crystal; theory; remark; ΔEr (each adsorbed species calculated separately) [eV]
Co(PF3)4* → Co(PF3)3* + PF3* on Al/Co-terminated CoAl(110); RPBE//rev-vdW-DF2; this method puts whole depositions too far uphill; -1.92
the reaction Mo(NH2)F2* → MoF2* + NH2* on Mo/N-terminated β-Mo2N(001); rev-vdW-DF2; this method puts whole depositions too far uphill; 0.30